{"formula": "Zn2HfSiO6", "sg": "R3", "xc": "HISS", "electron effective mass [mₑ]": 0.41}
{"formula": "monoclinic C2H3AgClN", "sg": "P21/m", "xc": "r2SCAN+D3(BJ)", "electron effective mass [mₑ]": 1.81}
{"formula": "trigonal ScInPbI6", "sg": "P312", "xc": "DFT-r2SCAN", "electron effective mass [mₑ]": 2.77}
{"formula": "trigonal Cd2Zn4S5Te", "sg": "P3", "xc": "GLLB-SC", "electron effective mass [mₑ]": 0.17}